{"compound": "V_O + N near the interface of a-SiO2 on a-InGaZnO4 (model 2)", "system": "0.5 Å deep in a-InGaZnO4, measured from interface 1", "method": "DFT-HSE06", "remark": "one site in one model; includes a wider rearrangement of the stack; not checked against measurements", "energy gain on capture of a free N atom (positive if bound) without change of the charge state +1 [eV]": 2.93, "energy gain on capture of a free N atom (positive if bound) without change of the charge state 0 [eV]": 4.85}
{"compound": "an O vacancy with added N near the interface of amorphous Al2O3 on amorphous InGaZnO4", "system": "2.5 Å into the amorphous InGaZnO4 from interface 2", "method": "DFT-HSE06", "remark": "one site in one model; not checked against measurements", "energy gain on capture of a free N atom (positive if bound) without change of the charge state 0 [eV]": 3.74}